DFT results

[DFT (r2SCAN)] tetragonal TaRuRhAl [P4mm]: density of electronic states g(E) within roughly 0.2 eV on either side of the Fermi level = 0.551 states/eV per atom, average Fermi velocity = 4.573 10⁵ m/s, isotropically averaged Drude plasma energy = 4.990 eV, unscreened plasma energy in the basal plane = 4.859 eV, free-carrier plasma energy in the c direction = 5.242 eV, (ρλ)_avg over directions = 10.59 10⁻¹⁶ Ω m²